Calculated properties

Q: What does DFT-r2SCAN give for NiPd6Ta (I4/mmm)?
A: The average QTAIM charge of Ta is 1.64 e, the average QTAIM charge of Ni is -0.09 e and the average QTAIM charge of Pd is -0.26 e.

Q: What does DFT-r2SCAN give for BaO12P4Rb2 (I-4)?
A: The Rb 4p PDOS per atom integrated over occupied states is 6.0, the Rb 4p-band center vs. VBM (occupied states) is -7.94 eV, the Ba 5p PDOS per atom integrated over occupied states is 5.9, the Ba 5p-band center vs. VBM (occupied states) is -9.16 eV, the P 3p PDOS per atom integrated over occupied states is 1.2 and the P 3p-band center vs. VBM (occupied states) is -5.01 eV.